Computed values

1. ethylenediamine-promoted Si–O bond hydrolysis of the SiO2 cluster model Si(OH)3-OSiH3 in water, with 3 extra explicit water molecules and 1 M etchant, via an associative route: ωB97M-V/C-PCM//B3LYP-D4 (remark: this method missed its lab check; the change with temperature is unreliable) log10(k_Eyring/s⁻¹) per bond at 80 °C with 1 mol/L etchant 3.2
2. H3O⁺-promoted hydrolysis of the Ge-F bond of [GeF4-F]⁻ in water, with 3 extra explicit water molecules and 1 M etchant, via an associative route: r2SCAN-D4/SMD//B3LYP-D4 (remark: this method missed its lab check; the change with temperature is unreliable) log10(k_Eyring/s⁻¹) per bond at 80 °C with 1 mol/L etchant 3.9, log10(k_Eyring/s⁻¹) per bond at 160 °C with 1 mol/L etchant 3.7
3. aqueous cleavage of the P-O bond of [PH(O)(OH)-OPH(O)2]⁻ by water, adduct-free direct route in pure H₂O, 3 explicit waters in addition to the reactants: ωB97M-V/C-PCM//B3LYP-D4 (remark: this method missed its lab check; the change with temperature is unreliable) log10 of the pseudo-first-order Eyring rate constant per bond in s⁻¹ at 80 °C in pure water -2.9, log10 of the pseudo-first-order Eyring rate constant per bond in s⁻¹ at 160 °C in pure water -1.5
4. Ge-Si bond-breaking step in wet etching of SiGe (modeled by the Ge(SiH3)2(OH)-SiH3 cluster) by liquid water, adduct-free direct route in pure H₂O, 3 explicit waters in addition to the reactants: r2SCAN-D4/SMD//B3LYP-D4 (remark: this method missed its lab check; the change with temperature is unreliable; ωB97M-V's barriers for Ge and SiGe are far above those from measured etch rates) log10 of the pseudo-first-order Eyring rate constant per bond in s⁻¹ at 80 °C in pure water -11.9, log10 of the pseudo-first-order Eyring rate constant per bond in s⁻¹ at 160 °C in pure water -8.8